Computed values

Mg at the Σ7 (321)[-111] symmetric tilt grain boundary in fcc Ir, substituting for Ir 2.5 Å from the boundary plane, one solute atom per 0.83 nm² / DFT-r2SCAN (remark: this method missed its lab check) / E_seg relative to a substitutional site in bulk Ir (negative if bound) 0.10 eV
hexagonal lanthanum oxide, substitutional Fe on the La site (FeLa) / DD-RSH-CAM / d_NN(Fe–O) at q = -1 1.97 Å / Fe dopant offset from the lattice site at q = -1 0.41 Å / d_NN(Fe–O) at q = -2 1.89 Å / Fe dopant offset from the lattice site at q = -2 1.04 Å / d_NN(Fe–O) at q = -3 1.89 Å / Fe dopant offset from the lattice site at q = -3 0.93 Å
tetragonal P42/nmc phase of ZrO2 with Sr on 3.12% of the cation sublattice, 1.56% of O sites vacant for charge compensation and a further 1.56% vacant without compensation, stress-free, one quasi-random Zr31SrO62 cell / DFT-HSE06 (remark: not checked against measurements) / pseudocubic short-axis length 5.093 Å / intermediate pseudocubic lattice parameter 5.093 Å / longest pseudocubic lattice parameter 5.192 Å
monoclinic ZrO2 (P21/c), Mg on Zr's site next to Y on Zr's site, in its lowest form at each charge / DFT-r2SCAN (remark: its two charges lie on unlike sites or axes; not checked against measurements) / (0/-) level relative to the valence band maximum 0.47 eV / shift per unit pressure of the (0/-1) defect level measured from the valence band edge, E_T − E_V 7 meV/GPa / pressure coefficient of the depth of the (0/-1) charge transition level below the conduction band edge -6 meV/GPa
glassy InGaZnO4, reaction In-O + NH3 → In-NH2 + H-O of one molecule with one In-O bond, at one 2.27 Å bond picked for a low product, with the attacked In bonded to 5 O, and the leaving O to 1 Ga, 2 Zn and 1 In at angles of 90°, 95° and 118° to the bond / PBE0-D3(BJ) on r2SCAN+rVV10 geometries (remark: a learned potential made the glass; the attacked bond doesn't fully break) / theoretical electronic gap of the cell at k = 0 in the transition state (TS) 3.33 eV / theoretical zone-center band gap of the reacted supercell 3.37 eV
exit-channel complex of the gas-phase Rh(CH3)Cl2 + Al(CH3)3 → Rh(CH3)2Cl + Al(CH3)2Cl ligand exchange, triplet / PW6B95-D3(BJ)//ωB97X-D3(BJ) (remark: not checked against measurements) / enthalpy change from the free reactants at 298 K -194.9 kJ/mol
orthorhombic antipolar ZrO2 (space group No. 61, Pbca) containing beryllium on 3.12% of its cation sites and charge-balancing oxygen vacancies on 1.56% of its O sites, clamped to the polar phase's (111) plane at 0% biaxial strain, in its own lowest orientation, one quasi-random Zr31BeO63 cell / r2SCAN+rVV10 / mean q_B(Be) 1.76 e / mean q_B(Zr) 2.69 e / mean q_B(O) -1.35 e
polar orthorhombic (Pca21) HfO2 with Gd on 12.5% of the cation sites and compensating vacancies on 3.12% of the O sites, (001) film at +2% biaxial strain, one quasi-random Hf28Gd4O62 cell, uniform polarization reversal with oxygen crossing the cation planes, through Pbcm / r2SCAN+rVV10 (remark: 4f levels left out) / transition-state cell volume normalized per cation site 34.29 Å³ / theoretical bandgap (at the transition state) 3.75 eV
beta-silicon nitride, Si–Ti defect pair (SiN–TiSi), in its lowest form at each charge / DFT-HSE06 (remark: the spin is unsure; the supercell may bias an open shell's anisotropy; not checked against measurements) / change in defect formation energy at -1.5% volumetric strain under hydrostatic deformation, charge state +2, Fermi level at the VBM 65 meV / change in defect formation energy at +1.5% volumetric strain under hydrostatic deformation, charge state +2, Fermi level at the VBM -77 meV / ΔE_form (-2% biaxial strain, (001) plane, q = +2, E_F at VBM) 280 meV / ΔE_form (+2% biaxial strain, (001) plane, q = +2, E_F at VBM) -363 meV / change in defect formation energy at -1% strain under uniaxial stress along [100] for charge state +2, most favorable orientation, Fermi level at the VBM -63 meV / change in defect formation energy at +1% strain under uniaxial stress along [100] for charge state +2, most favorable orientation, Fermi level at the VBM -109 meV
O vacancy with added 2 F near the interface of SiO2 on Si(001) (model 2), 5.2 Å into the amorphous SiO2 from interface 1 / HISS (remark: one site in one model; shallow levels aren't counted) / single stable charge state over the full range of E_F in the Si gap 0.00 e
the reaction SiH3CH3* → CH3* + SiH3* on Si-terminated tetragonal MoSi2(112) precovered with 4.0 N(CH3)2 per nm², 1.24 nm² cell / RPBE//rev-vdW-DF2 (remark: the barrier may be too low, as DFT didn't follow the whole path) / E_TS − E(gas-phase reactant) 2.44 eV
ordered In0.5Al0.5P (P-4m2), substitutional Pd on the In site (PdIn) / DFT-r2SCAN (remark: this charge state isn't settled) / Bader charge of the Pd atom in charge state -1 0.00 e
gaseous AlBr, name: aluminium monobromide / binary-encounter-Bethe (BEB) theory on G0W0 levels//ωB97X-D3(BJ) (remark: not checked against measurements) / total cross section for ionization by electron impact at 70 eV 8.04 Å² / total cross section for ionization by electron impact at 100 eV 7.25 Å² / total cross section for ionization by electron impact at 200 eV 5.18 Å² / total cross section for ionization by electron impact at 500 eV 2.80 Å² / total cross section for ionization by electron impact at 1000 eV 1.64 Å²
amorphous gallium zinc oxide with an atomic Ga:Zn ratio of 2:1, Zn atom (bonded to 4 O at 1.90 to 2.14 Å), defect-free, quenched sample 5 / LAK on r2SCAN geometries (remark: such values missed their lab check; a learned potential made the glass) / ⁶⁷Zn quadrupole coupling constant (C_Q) 29.6 MHz
the reaction Hf(N(CH3)2)3* → Hf(N(CH3)2)2* + N(CH3)2* on Si-terminated HfSi(210) (axes b < c < a) / RPBE//rev-vdW-DF2 (remark: the saddle has no imaginary mode on a rigid slab) / forward activation barrier from the adsorbed reactant 1.11 eV
a-InGaZnO (In:Ga:Zn = 1:2:1), O atom (bonded to 1 In, 1 Ga and 2 Zn; 3.43 Å from the defect) at an O vacancy (charge +2; the missing O was bonded to 1 In, 1 Ga and 1 Zn; nearest metals Zn at 2.4 Å, Ga at 2.8 Å, In at 2.9 Å, Ga at 3.1 Å and Ga at 3.2 Å) / LAK on r2SCAN geometries (remark: such values missed their lab check; a learned potential made the glass) / electric quadrupole coupling constant C_Q of the O-17 nucleus 3.71 MHz
model 4 of a 4H-SiC slab with SiO2-covered polar surfaces, C atom (bonded to 1 C at 1.65 Å and 3 Si at 1.89 to 2.00 Å; 2.1 Å from the defect's centre; 1.3 Å into the 4H-SiC from the interface at the Si face (0001) of 4H-SiC) at a regular C-C bond with added 2 F (charge -2; 0.2 Å into the amorphous SiO2 from the interface at the Si face (0001) of 4H-SiC) in a stack / PBEsol ΔSCF on HSE06 geometries (remark: atoms' shifts narrowly missed their lab check; one small model of the interface; the passivant doesn't stay bonded at the defect) / ΔBE(C 1s) vs. the interior average of defect-free 4H-SiC -0.39 eV / initial-state C 1s CLS vs. the mean line of the defect-free 4H-SiC interior -0.47 eV / C 1s binding energy shift due to final-state effects, relative to the average inside the 4H-SiC with the defect absent 0.08 eV
pristine Ru(10-10), ordered monolayer of the phosphonic acid C8H19O3P (R-PO(OH)2 → RPO3H* + ½ H2, R = octyl), 3.49 molecules per nm², 2 per cell / rev-vdW-DF2 / n(gauche) for the tail bonds 0 per cell / average number of bonds formed with the substrate 2 per molecule / bond length ⟨r(O_mol–Ru_surf)⟩ 2.10 Å
pyrrole adsorbed on bare monoclinic HfO2(-111), coverage 0.76 per nm², intact / ωB97M-V//r2SCAN+rVV10 / adsorption energy, defined as E(adsorbate/surface) − E(surface) − E(free adsorbate) -1.39 eV
bare RuO2(110), ordered monolayer of the carboxylic acid C7H6O2 (R-COOH → RCOO* + H*, R = phenyl, H* on a surface anion), 5.1 molecules per nm², 2 per cell / BEEF-vdW on rev-vdW-DF2 geometries (remark: this kind of calculation missed its lab check; r2SCAN+rVV10's magnetism here may be an artefact; such changes were mostly too negative; not every molecule is bonded to the surface; protons moved, so the layer isn't quite the equation's product; without spin, though the layer may be magnetic) / work function shift relative to the uncoated surface -1.64 eV
alpha-alumina (R-3c), La–Zr defect pair (LaAl–ZrAl), charge 0, spin 1/2, about C3 symmetry, nucleus: O with 3 Al at 1.81 to 1.94 Å and 1 La at 2.15 Å, 4.06 Å from the atom with the most spin, mean of 3 alike / DD-PBE0 on HSE06 geometries / isotropic ¹⁷O hyperfine constant A_iso -2.15 MHz / electron–nuclear dipolar coupling constant T for ¹⁷O (A∥ = A_iso + 2T) -0.57 MHz / ¹⁷O C_Q 3.86 MHz / net unpaired spin inside the atomic Voronoi polyhedron 0.003 electrons
c-silicon, N–S defect pair (NSi–SSi), in its lowest form at each charge / DFT-r2SCAN / algebraically smallest eigenvalue of P_ij, the elastic dipole tensor, in the +1 charge state with E_F at the valence-band edge (positive if the crystal expands) -20.9 eV / middle principal elastic dipole moment at charge +1, Fermi level at VBM (sign convention: positive expands the crystal) -20.9 eV / highest elastic dipole principal value for the defect with charge +1, Fermi level at the top of the valence band (expansion positive) 4.3 eV
the reaction PtF6(g) + 3 H2O(g) → Pt(s) + 3/2 O2(g) + 6 HF(g) / ωB97M-V with measured sublimation enthalpies (remark: this method missed its lab check) / enthalpy change of the reaction at 298 K -3.84 eV
the reaction SiH2Cl2* → SiH2Cl* + Cl* on Co/Si-terminated CoSi(100) precovered with 0.6 iPr-dad per nm², 1.56 nm² cell, iPr-dad: 1,4-diisopropyl-1,4-diazabutadiene / rev-vdW-DF2 (remark: the barrier may be far too high, as the path may not begin at the reactant's lowest pose) / transition-state Si–Cl bond length for the bond being broken 2.75 Å / abs(ν_imag) at the TS, rigid slab 38 cm-1 / net Bader charge of the adsorbate at the transition state -0.53 e / ZPE difference between transition state and initial state -0.01 eV